Relaxed structures from a DFT study of the step RuCp2 → Ru(C5H5)* + C5H5* on bare Ir(111)

They can include metastable forms, forms that only their symmetry keeps from distorting, and reference structures, such as a clean host or a free molecule. Many lattices were held, and may come from another functional. Learned potentials proposed many of the starting structures, and made any amorphous part.

A slab (10 C, 10 H, 64 Ir and 1 Ru atoms), relaxed in r2SCAN+rVV10 with the first 32 atoms held:
85
Lattice="10.8437 0 0 -5.4218 9.3909 0 0 0 21" pbc="T T F"
Ir 0 1.565 4.75
Ir 2.711 1.565 4.75
Ir 5.422 1.565 4.75
Ir 8.133 1.565 4.75
Ir -1.355 3.913 4.75
Ir 1.355 3.913 4.75
Ir 4.066 3.913 4.75
Ir 6.777 3.913 4.75
Ir -2.711 6.261 4.75
Ir 0 6.261 4.75
Ir 2.711 6.261 4.75
Ir 5.422 6.261 4.75
Ir -4.066 8.608 4.75
Ir -1.355 8.608 4.75
Ir 1.355 8.608 4.75
Ir 4.066 8.608 4.75
Ir 1.355 0.783 6.963
Ir 4.066 0.783 6.963
Ir 6.777 0.783 6.963
Ir 9.488 0.783 6.963
Ir 0 3.13 6.963
Ir 2.711 3.13 6.963
Ir 5.422 3.13 6.963
Ir 8.133 3.13 6.963
Ir -1.356 5.478 6.963
Ir 1.355 5.478 6.963
Ir 4.066 5.478 6.963
Ir 6.777 5.478 6.963
Ir -2.711 7.826 6.963
Ir 0 7.826 6.963
Ir 2.711 7.826 6.963
Ir 5.422 7.826 6.963
Ir 6.772 2.337 9.146
Ir 4.07 7.038 9.145
Ir 0.019 0.001 9.158
Ir -1.33 2.349 9.161
Ir 1.373 2.345 9.185
Ir 4.059 2.329 9.165
Ir -2.692 4.704 9.155
Ir 0.005 4.693 9.161
Ir 2.706 4.686 9.159
Ir 5.427 4.692 9.153
Ir -4.052 7.048 9.159
Ir -1.344 7.047 9.184
Ir 1.351 7.032 9.158
Ir -2.707 9.388 9.184
Ir -0.015 9.383 9.167
Ir 2.714 9.387 9.153
Ir -0.036 1.566 11.324
Ir 5.464 1.584 11.314
Ir 8.132 1.565 11.334
Ir 4.079 3.931 11.334
Ir 6.775 3.907 11.338
Ir -2.729 6.232 11.319
Ir 2.737 6.271 11.337
Ir 5.412 6.253 11.336
Ir 1.383 8.6 11.336
Ir 4.054 8.598 11.336
Ir -1.437 3.865 11.409
Ir 1.443 3.89 11.388
Ir 0.025 6.339 11.385
Ir -4.104 8.585 11.397
Ir 2.713 1.58 11.527
Ir -1.337 8.599 11.524
Ru 0.016 4.71 13.264
C -3.628 8.874 13.442
C 1.997 0.954 13.522
C -2.26 8.297 13.519
C 3.397 1.25 13.579
C -1.29 9.347 13.579
H 1.215 1.614 13.878
H -2.093 7.284 13.864
H 3.829 2.152 13.999
H -0.296 9.256 14.003
H -4.405 8.431 14.065
H 2.121 5.985 14.883
H 1.926 3.311 15.033
C 1.209 5.423 15.025
C 1.099 4.004 15.081
C -0.105 5.965 15.105
H -0.349 7.016 15.082
C -0.283 3.668 15.218
C -1.029 4.881 15.231
H -0.7 2.671 15.267
H -2.105 4.959 15.291

A slab (10 C, 10 H, 64 Ir and 1 Ru atoms), relaxed in rev-vdW-DF2 with the first 32 atoms held:
85
Lattice="10.8437 0 0 -5.4218 9.3909 0 0 0 21" pbc="T T F"
Ir 0 1.565 4.75
Ir 2.711 1.565 4.75
Ir 5.422 1.565 4.75
Ir 8.133 1.565 4.75
Ir -1.355 3.913 4.75
Ir 1.355 3.913 4.75
Ir 4.066 3.913 4.75
Ir 6.777 3.913 4.75
Ir -2.711 6.261 4.75
Ir 0 6.261 4.75
Ir 2.711 6.261 4.75
Ir 5.422 6.261 4.75
Ir -4.066 8.608 4.75
Ir -1.355 8.608 4.75
Ir 1.355 8.608 4.75
Ir 4.066 8.608 4.75
Ir 1.355 0.783 6.963
Ir 4.066 0.783 6.963
Ir 6.777 0.783 6.963
Ir 9.488 0.783 6.963
Ir 0 3.13 6.963
Ir 2.711 3.13 6.963
Ir 5.422 3.13 6.963
Ir 8.133 3.13 6.963
Ir -1.356 5.478 6.963
Ir 1.355 5.478 6.963
Ir 4.066 5.478 6.963
Ir 6.777 5.478 6.963
Ir -2.711 7.826 6.963
Ir 0 7.826 6.963
Ir 2.711 7.826 6.963
Ir 5.422 7.826 6.963
Ir 0.018 0 9.174
Ir -1.333 2.35 9.177
Ir 1.373 2.345 9.2
Ir 4.06 2.331 9.181
Ir 6.774 2.338 9.162
Ir -2.693 4.702 9.17
Ir 0.005 4.693 9.178
Ir 2.707 4.688 9.173
Ir 5.426 4.692 9.168
Ir -4.054 7.048 9.175
Ir -1.345 7.048 9.2
Ir 1.352 7.033 9.174
Ir 4.069 7.039 9.162
Ir -2.707 9.389 9.202
Ir -0.014 9.384 9.182
Ir 2.714 9.387 9.168
Ir 5.461 1.583 11.342
Ir -2.729 6.234 11.347
Ir -0.035 1.566 11.352
Ir 8.131 1.565 11.365
Ir -1.429 3.871 11.443
Ir 1.436 3.893 11.416
Ir 4.078 3.931 11.361
Ir 6.775 3.908 11.368
Ir 0.023 6.33 11.416
Ir 2.735 6.27 11.367
Ir 5.412 6.254 11.366
Ir -4.104 8.586 11.424
Ir 1.381 8.601 11.364
Ir 4.055 8.6 11.366
Ir -1.337 8.599 11.548
Ir 2.711 1.58 11.552
Ru 0.025 4.705 13.319
C -3.627 8.874 13.478
C 1.996 0.959 13.555
C 3.403 1.257 13.61
C -2.255 8.296 13.552
C -1.28 9.352 13.61
H 1.208 1.621 13.916
H -2.087 7.277 13.905
H 3.837 2.165 14.038
H -0.28 9.26 14.041
H -4.411 8.426 14.103
H 2.145 5.978 14.949
H 1.932 3.292 15.107
C 1.102 3.994 15.146
C 1.222 5.418 15.087
H -0.333 7.031 15.14
C -0.094 5.97 15.163
H -0.714 2.664 15.336
C -0.288 3.666 15.282
C -1.029 4.888 15.29
H -2.113 4.974 15.352

A slab (10 C, 10 H, 64 Ir and 1 Ru atoms), relaxed in PBEsol with the first 32 atoms held:
85
Lattice="10.8437 0 0 -5.4218 9.3909 0 0 0 21" pbc="T T F"
Ir 0 1.565 4.75
Ir 2.711 1.565 4.75
Ir 5.422 1.565 4.75
Ir 8.133 1.565 4.75
Ir -1.355 3.913 4.75
Ir 1.355 3.913 4.75
Ir 4.066 3.913 4.75
Ir 6.777 3.913 4.75
Ir -2.711 6.261 4.75
Ir 0 6.261 4.75
Ir 2.711 6.261 4.75
Ir 5.422 6.261 4.75
Ir -4.066 8.608 4.75
Ir -1.355 8.608 4.75
Ir 1.355 8.608 4.75
Ir 4.066 8.608 4.75
Ir 1.355 0.783 6.963
Ir 4.066 0.783 6.963
Ir 6.777 0.783 6.963
Ir 9.488 0.783 6.963
Ir 0 3.13 6.963
Ir 2.711 3.13 6.963
Ir 5.422 3.13 6.963
Ir 8.133 3.13 6.963
Ir -1.356 5.478 6.963
Ir 1.355 5.478 6.963
Ir 4.066 5.478 6.963
Ir 6.777 5.478 6.963
Ir -2.711 7.826 6.963
Ir 0 7.826 6.963
Ir 2.711 7.826 6.963
Ir 5.422 7.826 6.963
Ir 0.018 0.001 9.146
Ir 6.772 2.337 9.134
Ir -1.331 2.35 9.148
Ir -2.693 4.704 9.142
Ir 0.005 4.693 9.149
Ir 2.706 4.688 9.145
Ir 5.426 4.692 9.138
Ir -4.053 7.048 9.146
Ir 1.351 7.032 9.147
Ir 4.069 7.038 9.133
Ir 2.714 9.387 9.139
Ir 1.372 2.346 9.171
Ir 4.059 2.331 9.15
Ir -1.344 7.047 9.172
Ir -2.707 9.389 9.172
Ir -0.014 9.384 9.152
Ir -0.037 1.566 11.303
Ir 5.463 1.584 11.291
Ir 8.13 1.563 11.308
Ir 4.078 3.932 11.306
Ir 6.773 3.907 11.31
Ir -2.73 6.231 11.298
Ir 2.737 6.271 11.312
Ir 5.411 6.253 11.308
Ir 1.383 8.598 11.308
Ir 4.054 8.598 11.309
Ir -1.441 3.864 11.379
Ir 1.443 3.891 11.365
Ir 0.025 6.333 11.363
Ir -4.106 8.584 11.368
Ir 2.712 1.579 11.483
Ir -1.337 8.598 11.48
Ru 0.009 4.688 13.239
C -3.617 8.879 13.399
C 2.008 0.961 13.464
C 3.415 1.258 13.515
C -2.248 8.301 13.46
C -1.272 9.355 13.515
H 1.223 1.628 13.833
H -2.077 7.281 13.82
H 3.848 2.166 13.948
H -4.395 8.436 14.036
H -0.272 9.261 13.952
H 2.092 5.939 14.901
H 1.864 3.25 15.032
C 1.162 5.38 15.014
H -0.388 7.001 15.037
C 1.036 3.959 15.059
C -0.152 5.936 15.062
H -0.789 2.635 15.19
C -0.356 3.636 15.157
H -2.178 4.949 15.191
C -1.092 4.86 15.158
